[RPBE ΔSCF on r2SCAN+rVV10 geometries] Ru(0001) (clean surface), C atom (bonded to H, 2 C and Mo; C-C 1.47 to 1.48 Å, C-Mo 2.23 Å) of intact adsorbed Mo(C6H6)2, areal coverage of 0.99 per square nanometer (remark: not checked against measurements; partly dissociated, with a bond stretched by over 18%; at best metastable, as a reacted form is lower): core-level C 1s binding-energy shift (relative to C bonded to H, 2 C and Mo in gaseous Mo(C6H6)2, after adding the adsorbate-free surface's work function) = -1.30 eV
[DFT (r2SCAN)] α-Al2O3, defect pair of Al-site Ge and Al-site Zr (Ge_Al–Zr_Al), in the q = 0 charge state: avg. Bader charge (3 O sites, 1.9 Å from defect center) = -1.54 e, avg. Bader charge (3 O sites, 2.6 Å from defect center) = -1.55 e, avg. Bader charge (2 Al sites, 2.9 Å from defect center) = 2.52 e, avg. Bader charge (3 O sites, 3.0 Å from defect center) = -1.60 e, avg. Bader charge (3 Al sites, 3.1 Å from defect center) = 2.52 e
[r2SCAN molecular dynamics] bare TiN(100) + 8.4 O/nm², recoil ejection of Ti from the surface, surface-normal outward recoil, Ti with 1 Ti-N / 4 Ti-O bonds to the surface, 0.25 Å below the topmost atom, lateral cell 0.71 nm², 0 K (remark: not checked against measurements; the free atom's calculated spin isn't the real one's): threshold recoil energy = 19.1 eV, threshold recoil energy normalized to the frozen-atom removal energy = 1.04
[binary-encounter-Bethe (BEB) theory on G0W0 levels//ωB97X-D3(BJ)] gaseous MoMe5, name: pentamethylmolybdenum (remark: not checked against measurements): total electron impact ionisation cross-section at 50 eV = 23.2 Å², total electron impact ionisation cross-section at 70 eV = 24.0 Å², total electron impact ionisation cross-section at 100 eV = 23.0 Å², total electron impact ionisation cross-section at 200 eV = 17.8 Å², total electron impact ionisation cross-section at 500 eV = 10.3 Å², total electron impact ionisation cross-section at 1000 eV = 6.19 Å²
[PBEsol on rescaled r2SCAN geometries] ZrN (Fm-3m, cubic), interstitial O atom (O_i), p(H2O) = p(H2) = 1 bar, assuming no compound formation (remark: not checked against measurements): log₁₀ c_eq (dissolved O atoms per host atom, T = 100 °C) = -31.0, log₁₀ c_eq (dissolved O atoms per host atom, T = 400 °C) = -18.3, log₁₀ c_eq (dissolved O atoms per host atom, T = 800 °C) = -12.3
[ωB97X-D3(BJ)] Al(CH3)Cl2···HCl precursor complex on the gas-phase protolysis pathway to AlCl3 + CH4, spin singlet: r(H–C) for the bond made in the reaction = 4.05 Å, MBO(H–C) for the bond formed during the reaction = 0.00
[r2SCAN+rVV10] hydroxylated hexagonal La2O3(0001) at a coverage of 10.0 OH per nm², band of the O-H stretch of weakly hydrogen-bonded OH bonded to three La (the lower in wavenumber of 2 such; one mode per cell) at the reacting site before the step O-H* + O-HfCl3* → (O)2HfCl2* + HCl (earlier: HfCl4 binds at O-H and loses Cl as HCl), A_cell = 1.2 nm² (remark: not checked against measurements; one of several forms of this termination): surface-normal component of the infrared intensity per cell = 25 km/mol
[HSE06 on r2SCAN geometries] non-crystalline Ga-Zn oxide of metal composition Ga:Zn = 1:2, O atom (bonded to 2 Ga and 1 Zn; 3.61 Å from the defect) at an O vacancy (charge 0; the missing O was bonded to 1 Ga and 3 Zn; nearest metals Ga at 1.4 Å, Zn at 2.0 Å, Zn at 2.4 Å, Zn at 2.5 Å and Ga at 3.4 Å) (remark: such values missed their lab check; a learned potential made the glass; includes a lasting rearrangement of the glass): NQCC C_Q for ¹⁷O = 6.09 MHz
[r2SCAN with HSE06 band edges] Ga7AlAs8 (F-43m), Cd on Al's site, an ordered alloy, in the growth that favours it most, with chemical potentials relative to the elements of -0.23 eV for Cd and -1.15 eV for Al (remark: not checked against measurements): charge-state -1 formation energy (E_F at the VB maximum) = 1.07 eV, energy of defect formation with the Fermi level at the gap centre = 0.33 eV
[HISS] an O dangling bond (backed by three Hf) with Cl in place of the O near the interface of amorphous HfO2 on monolayer MoS2, 1.5 Å into the amorphous HfO2 from interface 2 (remark: one site in one model; not checked against measurements): passivation reaction energy (negative if exothermic) exchanging atoms with Cl2 molecules and O2 molecules (Fermi level at mid-gap of monolayer MoS2) = -0.26 eV
[r2SCAN+rVV10 on rescaled r2SCAN geometries] Ti2N (P42/mnm, tetragonal), S bound to the N vacancy (remark: not checked against measurements; the lowest interstitial has a host atom off its site, which may take a high barrier to reach; in the undisturbed crystal it would dissolve less, bind to vacancies more strongly and perhaps move faster): base-10 logarithm of the number of vacancies per host atom needed to bind half of the sulfur atoms at 100 °C = -25.7, base-10 logarithm of the number of vacancies per host atom needed to bind half of the sulfur atoms at 400 °C = -14.0, base-10 logarithm of the number of vacancies per host atom needed to bind half of the sulfur atoms at 800 °C = -8.6
[DFT (PBEsol)] P21/c Hf0.5Zr0.5O2 with 6.25% of the cations replaced by Ba, charge-balanced by O vacancies at 3.12% site concentration, epitaxially strained to the (001) plane of the polar phase at -2% biaxial strain, in its own lowest-energy orientation, single Hf15Zr15Ba2O62 SQS (remark: not checked against measurements): ΔE relative to the polar Pca2_1 film = -20.0 meV per formula unit
[HSE06 ΔSCF on r2SCAN+rVV10 geometries] Si0.5Ge0.5(100)(2×1) surface with one chlorine atom bonded to each end of every dimer, O atom (bonded to 2 Si of the surface; O-surface Si 1.62 to 1.64 Å) of reacted O3 (split into 2 × O (on Si) and O (on Ge and Si)), areal coverage of 0.82 per square nanometer (remark: one random arrangement of the alloy; other products may be lower): O 1s core ionization energy (relative to the vacuum level of the surface with no adsorbate, calibrated using one experimental peak) = 537.19 eV
[ωB97M-V/SMD//B3LYP-D4] fourth transition state in the aqueous cleavage of the V-O bond of VO(OH)2-OVO(OH)2 (a cluster model of V2O5) by H2O2 (keeping its O-O bond), 3 further explicit waters, etchant at 1 mol/L, a path on which the metal first binds the new group; at this point: V-O breaks: Wiberg bond order between the central V and the leaving O = 0.03, intrinsic atomic orbital (IAO) charge on the V center = 1.41 e, IAO charge on the leaving O = -0.74 e
[hybrid DFT (HSE06)] oxygen vacancy near the a-HfO2/a-Al2O3 interface, 5.0 Å from interface 1 in a-Al2O3, coordinated by 3 Al, E_F at the a-HfO2 VBM, chemical potential referenced to O2 molecules (remark: one site in one model; not converged with the cell's size; not checked against measurements): formation energy (q = 0) = 6.72 eV
[r2SCAN on HSE06 geometries] AlN, Al-site K (K_Al), charge +1, spin 3/2, about C3v symmetry, nucleus: N with 3 Al at 1.89 to 1.91 Å and 1 K at 2.33 Å, with the most spin, mean of 3 alike (remark: a state with opposed spins is lower; the ground state is unsure): quadrupolar coupling constant C_Q for nitrogen-14 = 4.97 MHz, net unpaired spin inside the atomic Voronoi polyhedron = 0.763 electrons
[HSE06 on r2SCAN geometries] a-In–Ga–Zn–O with cation ratio In:Ga:Zn = 2:1:1, Zn atom (bonded to 5 O; 3.92 Å from the defect) at an O vacancy holding one H (charge -1; as H on metal; the missing O was bonded to 1 Ga and 2 Zn; nearest metals Zn at 1.6 Å, Ga at 1.6 Å, Zn at 2.6 Å, Zn at 2.7 Å and Zn at 3.4 Å) (remark: such values missed their lab check; a learned potential made the glass; it may ionize in a larger cell; metals trap two of the electrons, and in HSE06 such forms are almost never as stable as charge +1): ⁶⁷Zn quadrupole coupling constant (C_Q) = -25.6 MHz
[DFT (PBEsol)] W (Im-3m), ordered alloy with Pd on 1 of 16 W sites, neutral W15Pd cell of symmetry Pm-3m, in tension along [100], other stresses relaxed: σ_true (tension, ε = 1%) = 3.34 GPa, σ_true (tension, ε = 2.5%) = 7.86 GPa, σ_true (tension, ε = 5%) = 14.3 GPa, σ_true (tension, ε = 7.5%) = 19.0 GPa, σ_true (tension, ε = 10%) = 21.4 GPa, σ_true (tension, ε = 12.5%) = 21.9 GPa
[hybrid DFT (HSE06)] cubic In2O3, In-site Re (Re_In), In site type: 6 × O at mean 2.19 Å, spin polarization 0 μB at q = +4 and 1 μB at q = +3 (remark: such barriers missed their lab check, and real ones can be far lower): Marcus barrier height for electron trapping at the defect with charge +4 = 0.39 eV
[LAK on r2SCAN geometries] non-crystalline In-Zn oxide of metal composition In:Zn = 5:1, O atom (bonded to 4 In; 3.32 Å from the defect) at interstitial H (charge +1; as a hydroxyl; nearest metals Zn at 2.5 Å, In at 2.6 Å, In at 2.7 Å, In at 2.9 Å and In at 3.1 Å) (remark: such values missed their lab check; a learned potential made the glass): NQCC C_Q for ¹⁷O = -1.90 MHz
[transition-state theory with Eckart tunneling on PW6B95-D3(BJ)//ωB97X-D3(BJ)] gas-phase abstraction Ir(acac)(CO)2 + O → Ir(CH3C(O)CHC(CH2)O)(CO)2 + OH, acac: acetylacetonate (remark: not checked against measurements): log10 of the high-pressure-limit rate constant (cm³ molecule⁻¹ s⁻¹) at 100 °C = -13.2, log10 of the high-pressure-limit rate constant (cm³ molecule⁻¹ s⁻¹) at 200 °C = -13.0, log10 of the high-pressure-limit rate constant (cm³ molecule⁻¹ s⁻¹) at 300 °C = -12.8, log10 of the high-pressure-limit rate constant (cm³ molecule⁻¹ s⁻¹) at 400 °C = -12.7
[hybrid DFT (HSE06)] zinc-blende ZnS (F-43m), Ti on Zn's site, in its lowest form at each charge (remark: not checked against measurements): (2+/+) double donor level above the valence band = 0.66 eV, pressure coefficient of ε(+2/+1) − E_V = -31 meV/GPa, pressure coefficient of E_C − ε(+2/+1) = 94 meV/GPa
[DFT (r2SCAN)] GaSb (F-43m, cubic), under (001)[100] shear, all other stress components relaxed: min. phonon freq. (24.5% shear strain, small-supercell q-points, excl. Γ acoustic modes, imaginary if < 0) = 1.38 THz
[PBEsol on r2SCAN geometries] MoC (P-6m2), dissolved Ti, rich limits set by the pure elements or spontaneous vacancies, ignoring other compounds (remark: not checked against measurements): equilibrium activation energy for diffusion by the interstitial mechanism, relative to its most stable site (Mo-rich limit) = 9.05 eV, equilibrium activation energy for diffusion by the interstitial mechanism, relative to its most stable site (C-rich limit) = 9.51 eV